Computed values

Sc3S2 (space group R-3m) by PET-OMAD-S (machine-learned potential) -> V/N 18.8 Å³/atom
Zr2CoZn (space group P4/mmm) by r2SCAN+rVV10 (remark: not the ground state; doubtful) -> V/N 16.9 Å³/atom
UCoP2 (space group P4/nmm), uniaxial strain ∥ [001]: +2% by PET-OMat-S (machine-learned potential) -> V/N 15.8 Å³/atom
Cr2Zn2CoNi (space group Amm2) by vdW-DF2 -> V/N 12.9 Å³/atom